Computed values

- monolayer-H-covered Co(0001) (fcc hollow sites) versus amorphous SiO2 with 4.1 OH per nm², initial uptake of tricarbonyl(trimethylenemethane)ruthenium with no inhibitor, precursor pressure of 10 Pa: transition-state theory on optB88-vdW//r²SCAN+rVV10 (no better than guessing on published processes) (remark: r2SCAN+rVV10 missed its lab check on sticking probabilities; first steps on ideal surfaces, not a film's selectivity; one patch of a glass that a learned potential made; the limits are for a further step that takes 1 s or no time; the reference surface relaxed to a lower form; the slab has a lower form; this approach missed its lab check on selectivity; uptake on H-covered Co may be too low) lower limit of log10 of the uptake rate on H-covered Co over that on SiO2 (250 °C) -16.4, lower limit of log10 of the uptake rate on H-covered Co over that on SiO2 (350 °C) -14.3, upper limit of log10 of the uptake rate on H-covered Co over that on SiO2 (250 °C) -14.2, upper limit of log10 of the uptake rate on H-covered Co over that on SiO2 (350 °C) -10.4